Crystal	Space group	Method	Result
PtCo5La12	C2/m, No. 12	r²SCAN+rVV10	average net Bader charge per La atom 0.80 e; average net Bader charge per Co atom -1.54 e; average net Bader charge per Pt atom -1.88 e
GdFe(CN)6·4H2O	Cmcm, No. 63	r²SCAN+rVV10	average net Bader charge per Gd atom 2.31 e; average net Bader charge per Fe atom 1.22 e; average net Bader charge per C atom 0.88 e; average net Bader charge per O atom -1.24 e; average net Bader charge per N atom -1.48 e; average net Bader charge per H atom 0.63 e